Calculated properties

baddeleyite-type hafnium dioxide, Rh at the Hf position, spin state with total moment 1 μB for defect charge -2 and 0 μB for defect charge -3, metastable form of the defect at charge -3 by DFT-HSE06 (remark: a lower electronic state was found; one vibration describes it poorly; the host also self-traps holes; such barriers missed their lab check, and real ones can be far lower) => Marcus capture barrier (hole capture at charge -3) 1.06 eV